| Formula | Symmetry | Case | Functional | Remark | Result |
|---|---|---|---|---|---|
| Cs2TeO2F4 | I4/mmm, #139 | at 4 gigapascals | TPSS | - | V/N 19 Å³/atom |
| TiZr8 | P6/mmm | - | DFT-PBEsol | - | formation energy from the elements 0.0 eV/atom |
| sodium neptunium oxide Na4NpO5 | I4/m, #87 | - | PBEsol+SOC | - | magnetic moment 0.1 μB per atom |
| Sb4TeSe3Cl4 | P3m1, #156 | -0.8% biaxial strain parallel to (0001) | BEEF-vdW | - | V/N 32 Å³/atom |
| Al6Se3S2 | R-3m, #166 | - | DFT-PBEsol | doubtful: it relaxed to a cell whose proportions differ from the given one's by over 8% | V/N 20 Å³/atom |
| LaScPtNiZn4 | Amm2, #38 | - | PBEsol+DMFT | - | largest lasting magnetic moment of any d shell in the paramagnetic regime 0.035 μB; maximum short-time (τ = 0) d-shell moment 0.909 μB; mass enhancement m*/m 1.034 |
| scandium indium gallium nitride Sc2InGa2N5 | R3m, #160 | - | DFT-PBEsol | - | mh* (harmonic average over directions) 0.479 m0 |
| RuNi4Al5 | P4/mmm | +1.5% uniaxial strain along [001] | DFT-r2SCAN | - | V/N 12 Å³/atom |